DFT results

HSE06 predicts that near-interface H interstitial in Si2N2O/Si(001) (1.0 Å into Si from interface 1, 1 Si bonds at q = +1, 1 Si bonds at q = -1) (remark: one site in one model; shallow levels aren't counted; includes a wider rearrangement of the stack) has a stable charge across the gap of Si of 1 e.

HISS gives a Si dangling bond (backed by three Si) with added NH2 near the interface of HfO2 on Si(001) (0.7 Å into the Si from interface 2, the lower (001) face of Si against HfO2) (remark: one site in one model; shallow levels aren't counted; a lower structure may be missing; the passivant also bonds to other atoms; its depth differs with its charge) a stable charge across the gap of Si of 0.00 e.

TASK gives the O interstitial near the interfaces of a ZrO2/SiO2/Si(001) gate stack (0.6 Å into the Si from interface 1, the upper (001) face of Si against SiO2, bonded to 2 Si at charge 0) (remark: one site in one model; shallow levels aren't counted; the defect moves or rebonds away from this site) a stable charge across the gap of Si of 0.00 e.

r2SCAN predicts that an O vacancy with added 2 F near the interface of HfSiO4 on Si(001) (0.4 Å into the amorphous HfSiO4 from interface 1, the upper (001) face of Si against HfSiO4) (remark: one site in one model; shallow levels aren't counted) has a stable charge across the gap of Si of 0.00 e.

HSE06 gives near-interface Cu interstitial in Si4O5N2/Si(001) (0.0 Å into the Si from interface 2, bonded to 1 H + 1 N + 1 O + 2 Si at charge +1) (remark: one site in one model; shallow levels aren't counted) a stable charge across the gap of Si of 1 e.

r2SCAN gives an O dangling bond (backed by one Si) with F in place of the O near the interface of SiO2 on Si(001) (model 2) (in the amorphous SiO2, 3.8 Å away from interface 2) (remark: one site in one model; shallow levels aren't counted) a stable charge across the gap of Si of 0.00 e.